Computed values

Crystal & Symmetry & System & Method & Remark & Result \\
\hline
H_i defect in amorphous In-Zn oxide, cation ratio In:Zn = 2:1 & - & 168-atom supercell, sample 3 & r2SCAN + transition-state theory & a learned potential made the glass; the activation energy is too high, to judge by measurements & log10 of the diffusion pre-exponential factor D0 in cm²/s, charge state +1, 100 to 400 °C -1.5 \\
GaN(10-10) slab, initially bare, with H surface coverage of 2.0 atoms per square nanometre & - & in-plane supercell area: 0.99 nm2 & r2SCAN+rVV10 & - & number of back bonds broken in the simulation cell 0 \\
baddeleyite (ZrO₂) & - & (Sc_Zr–N_O) defect complex, charge-state-specific ground-state geometry & HSE06 & the pair may not be bound; its two charges lie on unlike sites or axes; not checked against measurements & (1+/2-) level relative to the valence band maximum 2.18 eV; d(ET − EV)/dp, +1/-2 level 3 meV/GPa; pressure coefficient of the energy separation from the (+1/-2) level up to the CBM -6 meV/GPa \\
amorphous Ga-Zn mixed oxide with a molar Ga-to-Zn ratio of 1:2 & - & Zn atom (bonded to 5 O; 3.99 Å from the defect) at an O vacancy (charge 0; the missing O was bonded to 1 Ga and 3 Zn; nearest metals Zn at 1.4 Å, Ga at 1.7 Å, Zn at 1.9 Å, Zn at 2.4 Å and Zn at 3.4 Å) & r2SCAN & such values missed their lab check; a learned potential made the glass & electric quadrupole interaction constant C_Q(⁶⁷Zn) -14.9 MHz; EFG tensor asymmetry 0.82 \\
aqueous cleavage of the Si-O bond of Si(C(CH3)3)(CH3)2-OSiH3 (a cluster model of a silylated oxide or low-k film) by HF with H3O⁺ & - & direct mechanism with no adduct intermediate, 3 additional explicit waters, preformed etchant complex at 1 mol/L & ωB97M-V/SMD//B3LYP-D4 & this method missed its lab check & Gibbs free energy of activation ΔG‡ at 25 °C for the greatest climb from the reactants or any previously reached minimum 99.3 kJ/mol; log10 of the pseudo-first-order Eyring rate constant per bond in s⁻¹ at 25 °C and 1 mol/L preassociated etchant -4.6 \\
adsorbate-free Cu (111) facet & - & reacted WO2Cl2 (split into ClO2W (on Cu) and Cl (on Cu)), adsorbed at a surface density of 1.14 × 10¹⁴ per cm² & r2SCAN on r2SCAN+rVV10 geometries & other products may be lower & adsorbate-modified work function 5.13 eV \\
C₂H₂ adsorbed on the TiSi₂ (131) facet terminated by silicon and titanium (C54 structure, a axis shortest, c axis longest) & - & - & rev-vdW-DF2 & this method missed its lab check & E_ads (negative if bound) -2.89 eV; energy of formation from CH₄(g) and H₂(g) 1.61 eV \\
Hf & P6₃/mmc, hexagonal & vacancy-mediated migration of La, substitutional on the Hf site, paired with V_Hf & PBEsol on r2SCAN geometries & not checked against measurements & 3D migration barrier 1.11 eV; E_saddle,max (solute hops) − E_min (solute–vacancy pair) 0.07 eV; binding energy of the solute–vacancy pair (positive values mean binding) 0.48 eV \\